DFT results

a Si dangling bond (backed by three C) with added NH2 near the interface of SiO2 on the polar faces of 4H-SiC, 0.8 Å into the 4H-SiC from interface 1, the Si face, (0001), of 4H-SiC against SiO2; HISS (remark: one site in one model; shallow levels aren't counted; a lower structure may be missing; the passivant also bonds to other atoms); stable charge across the gap of 4H-SiC 0.00 e